Calculated properties

Calculations on V$_3$Re$_2$WP$_6$ [P$\bar{3}$1m] with SevenNet-l3i5 (machine-learned potential) yield a polycrystalline transverse sound velocity of 2.995 km s⁻¹ and a θ$_D$ from elastic constants of 420.4 K.
With SevenNet-0 (machine-learned potential), we obtain for Sr2HfZrO6 [Cm] a polycrystalline transverse sound velocity of 2.725 km s⁻¹ and a θ$_D$ from elastic constants of 363.1 K.
Calculations on Co$_4$Hf$_3$V [Im$\bar{3}$m] with PET-OMat-S (machine-learned potential) yield a polycrystalline transverse sound velocity of 2.318 km s⁻¹ and a θ$_D$ from elastic constants of 313.6 K.
Calculations on Hf4SiGe3 [Pm] with PET-OMat-S (machine-learned potential) yield a polycrystalline transverse sound velocity of 2.418 km s⁻¹ and a θ$_D$ from elastic constants of 305.3 K.
Calculations on ordered BeSn$_{0.5}$Ge$_{0.5}$PAs [C2] with LDA yield a polycrystalline transverse sound velocity of 3.420 km s⁻¹ and a θ$_D$ from elastic constants of 420.8 K.
Calculations on FeTi [R$\bar{3}$m] with PBEsol yield a polycrystalline transverse sound velocity of 3.839 km s⁻¹ and a θ$_D$ from elastic constants of 551.5 K. In experiments on FeTi (CsCl type, Pm-3m), the Debye temperature is 529 K (Mossbauer lattice temperature from 78-295 K slope, bare Fe atom mass assumed, 57Fe Mossbauer recoil-free fraction).
Calculations on CuHg$_2$GaSeS$_3$ [P1] with PET-OMAD-S (machine-learned potential) yield a polycrystalline transverse sound velocity of 1.795 km s⁻¹ and a θ$_D$ from elastic constants of 213.7 K.
With PBEsol, we obtain for AuPd$_2$ [Immm] a polycrystalline transverse sound velocity of 1.736 km s⁻¹ and a θ$_D$ from elastic constants of 235.4 K.
Calculations on ordered Cu$_2$ZrSe$_{2.5}$S$_{0.5}$ [Cm] with PBEsol yield a polycrystalline transverse sound velocity of 2.046 km s⁻¹ and a θ$_D$ from elastic constants of 252.2 K.
Calculations on NiPdO2 [I4122] with PET-OMAD-S (machine-learned potential) yield a polycrystalline transverse sound velocity of 2.434 km s⁻¹ and a θ$_D$ from elastic constants of 369.2 K.
Calculations on ordered In$_{0.4}$Ga$_{0.4}$Al$_{0.2}$N [I$\bar{4}$m2] with PBEsol yield a polycrystalline transverse sound velocity of 3.633 km s⁻¹ and a θ$_D$ from elastic constants of 517.5 K.
Calculations on IrRh5Co4 [Cmmm] with PET-OMat-S (machine-learned potential) (remark: not the ground state) yield a polycrystalline transverse sound velocity of 3.178 km s⁻¹ and a θ$_D$ from elastic constants of 445.0 K.
With r²SCAN, we obtain for CoGe$_4$ [Ccce] (remark: doubtful) a polycrystalline transverse sound velocity of 3.052 km s⁻¹ and a θ$_D$ from elastic constants of 395.8 K.
With MACE-MPA-0 (machine-learned potential), we obtain for TaNb2Au6Ga3 [Cmmm] a polycrystalline transverse sound velocity of 1.188 km s⁻¹ and a θ$_D$ from elastic constants of 155.6 K.
With r²SCAN, we obtain for InGa$_2$SbAs$_2$ [Cm] a polycrystalline transverse sound velocity of 2.563 km s⁻¹ and a θ$_D$ from elastic constants of 283.9 K.
Calculations on Cd$_3$Sn$_3$BiAs$_2$Sb$_3$ [Cm] with PET-OMAD-S (machine-learned potential) yield a polycrystalline transverse sound velocity of 1.480 km s⁻¹ and a θ$_D$ from elastic constants of 155.5 K.
With HSE06, we obtain for Zr$_2$BC [Amm2] a polycrystalline transverse sound velocity of 4.879 km s⁻¹ and a θ$_D$ from elastic constants of 689.2 K.
Calculations on ScPdCuNi3 [R3m] with PET-OMat-S (machine-learned potential) yield a polycrystalline transverse sound velocity of 2.932 km s⁻¹ and a θ$_D$ from elastic constants of 413.5 K.
Calculations on B5N3PAs [Imm2] with PBEsol yield a polycrystalline transverse sound velocity of 7.271 km s⁻¹ and a θ$_D$ from elastic constants of 1178 K.
Calculations on ordered CaSe$_{0.25}$Te$_{0.75}$ [Cmmm] with r²SCAN yield a polycrystalline transverse sound velocity of 2.605 km s⁻¹ and a θ$_D$ from elastic constants of 273.4 K.
Calculations on ordered Sn$_{0.25}$Ge$_{0.25}$Si$_{0.5}$O$_2$ [Cmm2] with HSE06 yield a polycrystalline transverse sound velocity of 5.316 km s⁻¹ and a θ$_D$ from elastic constants of 840.5 K.
With SevenNet-l3i5 (machine-learned potential), we obtain for BaSrBi$_2$O$_2$Se$_3$ [Cm] a polycrystalline transverse sound velocity of 1.548 km s⁻¹ and a θ$_D$ from elastic constants of 172.5 K.
With PBEsol, we obtain for MgCdHgSe3 [Cm] a polycrystalline transverse sound velocity of 1.600 km s⁻¹ and a θ$_D$ from elastic constants of 177.5 K.
Calculations on VSi$_2$C$_3$ [P3m1] with PBEsol yield a polycrystalline transverse sound velocity of 5.570 km s⁻¹ and a θ$_D$ from elastic constants of 838.6 K.